Simulation summary

Crystal  Symmetry  System  Functional  Result  experiment
LaMn2N2  No. 139  -  r²SCAN  ΔEf -0.7 eV per atom  -
CsB3O5  No. 43  -  HSE  calculated bandgap 6.5 eV  CsB3O5 (P212121): optical gap 7.42 eV (absorption edge)
CrFe2AlB4  No. 47  -  GGA-PBEsol  magnetization M 0.3 Bohr magnetons per atom  -
Sr2MgOsO6  No. 87  species: H2, start: crystal  r²SCAN  energy release (−ΔE) on reactive uptake of H2 1.45 eV per molecule; first-step H2 uptake by mass 1.25 %  -
trirutile Fe2TeO6  -  -  r²SCAN+U  calculated bandgap 2.2 eV  -
KH4IF4  No. 38  -  r²SCAN  volume 17 A^3/atom  -
TiSi2O6  No. 139  -  GGA-PBE  calculated bandgap 4.1 eV  -
Ba2SbH  P4/nmm  -  HSE  calculated bandgap 1.2 eV  -
SrMn2O4  Ama2  double counting: following, kelvin: 1200  PBEsol+DMFT at 1200 K  share of the density of states projected onto magnetic ions at the poorer gap edge in dynamical mean-field theory (0 if there is no gap or a wide band sets it) 65 %  -
Ba2CrPaO6  No. 127  compare: structure  PBE against the same structure  PBE energy relative to the lower-energy structure reported in the trial 38 meV per atom  -
Fe(OH)Cl  Pmc21  -  GGA-PBE  maximum local magnetic moment 3.37 μ_B; magnetic polarization J 0.00 T; magnetic energy difference ΔE = E_other − EFM (lowest-energy other order) -7 meV per magnetic atom  -
NaTe  No. 136  -  r²SCAN+rVV10  ΔEf -0.7 eV per atom  NaTe (phase not stated): formation enthalpy -41.4 kcal/mol (298 K)
Na2FeO3  No. 5  species: O2  r²SCAN  energy cost of O2 loss 2.27 eV per molecule; weight fraction released as O2 in the first step 3.6 %  -
Rb2HgI4  No. 4  -  r²SCAN+rVV10  ΔEf -1.1 eV per atom  -
Gd3O2Cl5  P21/m  -  r²SCAN+rVV10  ρ 5.73 g/cm³; signed distance to the hull of all other phases (positive above) 50 meV per atom; cohesive energy per atom 5.62 eV per atom  -
CsMn4AsN2  P4/mmm  -  r²SCAN  ρ 5.43 g/cm³; signed distance to the hull of all other phases (positive above) 194 meV per atom; cohesive energy per atom 3.67 eV per atom; total DOS at the Fermi energy 0.03 per eV per atom  -